DFT results

At the r2SCAN-D4/SMD//B3LYP-D4 level, the cleavage of the Ge–O bond in GeH3-OH by aqueous HCl (3 further explicit waters, etchant at 1 mol/L, its parts already together, associative path) (remark: this method missed its lab check; the change with temperature is unreliable) shows a log10 of the pseudo-first-order Eyring rate constant per bond in s⁻¹ at 80 °C and 1 mol/L preassociated etchant of 8.0. At the r2SCAN-D4/SMD//B3LYP-D4 level, the scission of the B–O bond in the borosilicate glass model cluster B(OH)2-OSi(OH)3 by aqueous H2PO4⁻ (3 further explicit waters, etchant at 1 mol/L, associative path) (remark: this method missed its lab check; the change with temperature is unreliable) shows a log₁₀(k_TST/s⁻¹) per bond (80 °C, [etchant] = 1 M) of 6.6 and a log₁₀(k_TST/s⁻¹) per bond (160 °C, [etchant] = 1 M) of 6.3. According to r2SCAN-D4/SMD//B3LYP-D4, the aqueous-phase H2O2 oxidation of the Ge-Ge bond in a GeH(GeH3)(SiH3)-GeH3 cluster representing SiGe (3 further explicit waters, etchant at 1 mol/L, one-step oxidation) (remark: this method missed its lab check; the change with temperature is unreliable; B3LYP-D4 and ωB97M-V disagree, so the saddle may be misplaced; ωB97M-V's barriers for Ge and SiGe are far above those from measured etch rates) has a log₁₀(k_TST/s⁻¹) per bond (80 °C, [etchant] = 1 M) of -5.6. At the LC-ωPBE-D3(BJ)/SMD//B3LYP-D4 level, the aqueous cleavage of the Ge-Si bond of GeH(SiH3)2-SiH3 (a cluster model of SiGe) by HF2⁻ (3 further explicit waters, etchant at 1 mol/L, direct path with no adduct) (remark: this method missed its lab check; the change with temperature is unreliable; ωB97M-V's barriers for Ge and SiGe are far above those from measured etch rates) shows a log₁₀(k_TST/s⁻¹) per bond (80 °C, [etchant] = 1 M) of -15.5. According to LC-ωPBE-D3(BJ)/SMD//B3LYP-D4, the aqueous cleavage of the Si-O bond of Si(OH)3-OSi(OH)3 (a cluster model of SiO2) by OH⁻ (3 further explicit waters, etchant at 1 mol/L, associative path) (remark: this method missed its lab check; the change with temperature is unreliable) has a log₁₀(k_TST/s⁻¹) per bond (80 °C, [etchant] = 1 M) of 6.1. According to LC-ωPBE-D3(BJ)/SMD//B3LYP-D4, the aqueous cleavage of the Si-N bond of Si(NHSiH3)3-NH2 (a cluster model of silicon nitride) by water (helped by acetic acid) (3 further explicit waters, etchant at 1 mol/L, associative path) (remark: this method missed its lab check; the change with temperature is unreliable; ωB97M-V's Si-N barriers are far below those from measured etch rates) has a log₁₀(k_TST/s⁻¹) per bond (80 °C, [etchant] = 1 M) of 5.9. According to DLPNO-CCSD(T)/CBS//B3LYP-D4 plus ωB97M-V/SMD solvation, the aqueous cleavage of the Si-H bond of Si(SiH3)2(OH)-H (a cluster model of silicon) by F⁻ (3 further explicit waters, etchant at 1 mol/L, associative path) (remark: this method missed its lab check; the change with temperature is unreliable) has a log₁₀(k_TST/s⁻¹) per bond (80 °C, [etchant] = 1 M) of -2.8. According to LC-ωPBE-D3(BJ)/SMD//B3LYP-D4, Si–Si backbond cleavage by aqueous OH⁻ at SiH-Si in the H-terminated Si9 dimer cluster model of Si(100) (3 further explicit waters, etchant at 1 mol/L, associative path) (remark: this method missed its lab check; the change with temperature is unreliable) has a log₁₀(k_TST/s⁻¹) per bond (80 °C, [etchant] = 1 M) of 0.8. According to ωB97M-V/C-PCM//B3LYP-D4, the aqueous oxidation of the Si-H bond of SiH(SiH3)2-H (a cluster model of silicon) by H2O2 with HF (3 further explicit waters, etchant at 1 mol/L, its parts already together, one-step oxidation) (remark: this method missed its lab check; the change with temperature is unreliable; B3LYP-D4 and ωB97M-V disagree, so the saddle may be misplaced; probably too high, as this functional overestimates saddles with a long O-O bond) has a log10 of the pseudo-first-order Eyring rate constant per bond in s⁻¹ at 80 °C and 1 mol/L preassociated etchant of -13.0. At the LC-ωPBE-D3(BJ)/SMD//B3LYP-D4 level, aqueous-phase acidic Si–F hydrolysis with H3O⁺ in a Si(SiH3)3–F cluster representing silicon after halogen etching (no further explicit waters, etchant at 1 mol/L, direct path with no adduct) (remark: this method missed its lab check; the change with temperature is unreliable; with so few waters the separated reactants lie too high, so the etchant seems too reactive) shows a log₁₀(k_TST/s⁻¹) per bond (80 °C, [etchant] = 1 M) of -15.9 and a log₁₀(k_TST/s⁻¹) per bond (160 °C, [etchant] = 1 M) of -11.6. According to ωB97M-V/C-PCM//B3LYP-D4, Si–Ge bond cleavage by aqueous OH⁻ in Si(OSiH3)(GeH3)2-GeH3 (a cluster model of SiGe beneath its native oxide) (3 further explicit waters, etchant at 1 mol/L, associative path) (remark: this method missed its lab check; the change with temperature is unreliable; rough, as its top isn't a saddle; ωB97M-V's barriers for Ge and SiGe are far above those from measured etch rates) has a log₁₀(k_TST/s⁻¹) per bond (80 °C, [etchant] = 1 M) of 4.8. According to PBE0-D3(BJ)/SMD//B3LYP-D4, the aqueous cleavage of the Si-Si bond of Si(AsH2)(SiH3)(OH)-SiH3 (a cluster model of silicon with arsenic) by HF (3 further explicit waters, etchant at 1 mol/L, associative path) (remark: this method missed its lab check; the change with temperature is unreliable) has a log₁₀(k_TST/s⁻¹) per bond (80 °C, [etchant] = 1 M) of -3.1. According to r2SCAN-D4/SMD//B3LYP-D4, the breaking of the Zr-O bond by H3PO4(aq) in zirconium silicate modeled as the cluster Zr(OH)3-OSi(OH)3 (3 further explicit waters, etchant at 1 mol/L, a path on which the metal first binds the new group) (remark: this method missed its lab check; the change with temperature is unreliable; the metal has fewer neighbors than in many solids, so may react far more easily than its film; the metal may hold too few waters; ωB97M-V's barriers on metals are below measured ones; forms with a further bridge, which can be much lower, were left out) has a log₁₀(k_TST/s⁻¹) per bond (80 °C, [etchant] = 1 M) of 5.7 and a log₁₀(k_TST/s⁻¹) per bond (160 °C, [etchant] = 1 M) of 6.9. At the LC-ωPBE-D3(BJ)/SMD//B3LYP-D4 level, the aqueous cleavage of the Si-O bond of Si(C2H5)(OH)2-OSiH3 (a cluster model of a low-k film or a silane's monolayer) by HF with H3O⁺ (3 further explicit waters, etchant at 1 mol/L, its parts already together, associative path) (remark: this method missed its lab check; the change with temperature is unreliable) shows a log10 of the pseudo-first-order Eyring rate constant per bond in s⁻¹ at 80 °C and 1 mol/L preassociated etchant of 1.2. At the PBE0-D3(BJ)/SMD//B3LYP-D4 level, water attack facilitated by H3PO4(aq) on the SiN_x model cluster Si(NHSiH3)2(NH2)-NH2 with rupture of the Si–N bond (3 further explicit waters, etchant at 1 mol/L, associative path) (remark: this method missed its lab check; the change with temperature is unreliable; ωB97M-V's Si-N barriers are far below those from measured etch rates) shows a log₁₀(k_TST/s⁻¹) per bond (80 °C, [etchant] = 1 M) of 2.6 and a log₁₀(k_TST/s⁻¹) per bond (160 °C, [etchant] = 1 M) of 4.7. At the ωB97M-V/C-PCM//B3LYP-D4 level, the reaction of F⁻(aq) with the low-k SiOCH model cluster SiF3-CH3 that breaks the Si–C bond (4 further explicit waters, etchant at 1 mol/L, associative path) (remark: this method missed its lab check; the change with temperature is unreliable) shows a log₁₀(k_TST/s⁻¹) per bond (80 °C, [etchant] = 1 M) of -5.7. At the LC-ωPBE-D3(BJ)/SMD//B3LYP-D4 level, the aqueous cleavage of the Sn-O bond of Sn(OH)3-OSi(OH)3 (a cluster model of a silicate of Sn) by HF2⁻ (3 further explicit waters, etchant at 1 mol/L, a path on which the metal first binds the new group) (remark: this method missed its lab check; the change with temperature is unreliable; the metal has fewer neighbors than in many solids, so may react far more easily than its film; the metal may hold too few waters; ωB97M-V's barriers on metals are below measured ones; forms with a further bridge, which can be much lower, were left out) shows a log₁₀(k_TST/s⁻¹) per bond (80 °C, [etchant] = 1 M) of 5.2. According to PBE0-D3(BJ)/SMD//B3LYP-D4, Si-H bond oxidation by H2O2 in water (SiGe cluster model Si(GeH3)3-H) (3 further explicit waters, etchant at 1 mol/L, multistep oxidation) (remark: this method missed its lab check; the change with temperature is unreliable) has a log₁₀(k_TST/s⁻¹) per bond (80 °C, [etchant] = 1 M) of -8.3. At the DLPNO-CCSD(T)/CBS//B3LYP-D4 plus ωB97M-V/SMD solvation level, hydrolytic cleavage of the boron–oxygen bond of the B2O3 model compound B(OH)2-OB(OH)2 by H3O⁺ in aqueous acid (3 further explicit waters, etchant at 1 mol/L, associative path) (remark: this method missed its lab check; the change with temperature is unreliable; probably too high, as the hydronium must stay beside the bond) shows a log₁₀(k_TST/s⁻¹) per bond (80 °C, [etchant] = 1 M) of 0.9 and a log₁₀(k_TST/s⁻¹) per bond (160 °C, [etchant] = 1 M) of 1.3. According to r2SCAN-D4/SMD//B3LYP-D4, the aqueous cleavage of the Si-H bond of Si(OSiH3)(SiH3)(OH)-H (a cluster model of silicon with oxygen) by HF (3 further explicit waters, etchant at 1 mol/L, associative path) (remark: this method missed its lab check; the change with temperature is unreliable) has a log₁₀(k_TST/s⁻¹) per bond (80 °C, [etchant] = 1 M) of 4.1. At the r2SCAN-D4/SMD//B3LYP-D4 level, Si-H bond oxidation by H2O2 in water (SiGe cluster model SiH(GeH3)2-H) (3 further explicit waters, etchant at 1 mol/L, multistep oxidation) (remark: this method missed its lab check; the change with temperature is unreliable) shows a log₁₀(k_TST/s⁻¹) per bond (80 °C, [etchant] = 1 M) of -3.4. At the PBE0-D3(BJ)/SMD//B3LYP-D4 level, the aqueous cleavage of the Si-O bond of Si(CH3)3-OSi(OH)3 (a cluster model of a silylated oxide or low-k film) by water (3 further explicit waters, in pure water, direct path with no adduct) (remark: this method missed its lab check; the change with temperature is unreliable) shows a log10 of the per-bond transition state theory rate in s⁻¹ at 80 °C in pure H2O of -10.7 and a log10 of the per-bond transition state theory rate in s⁻¹ at 160 °C in pure H2O of -7.8. According to ωB97M-V/C-PCM//B3LYP-D4, the aqueous cleavage of the Si-O bond of Si(OPO(OH)2)(OSiH3)2-OSiH3 (a cluster model of SiO2) by OH⁻ (3 further explicit waters, etchant at 1 mol/L, associative path) (remark: this method missed its lab check; the change with temperature is unreliable) has a log₁₀(k_TST/s⁻¹) per bond (80 °C, [etchant] = 1 M) of 6.7. According to r2SCAN-D4/SMD//B3LYP-D4, H2O2 oxidation of the Ge–Ge linkage of GeF3-GeH3 (a molecular model of germanium) in water (3 further explicit waters, etchant at 1 mol/L, multistep oxidation) (remark: this method missed its lab check; the change with temperature is unreliable; B3LYP-D4 and ωB97M-V disagree, so the saddle may be misplaced; ωB97M-V's barriers for Ge and SiGe are far above those from measured etch rates) has a log₁₀(k_TST/s⁻¹) per bond (80 °C, [etchant] = 1 M) of 2.9.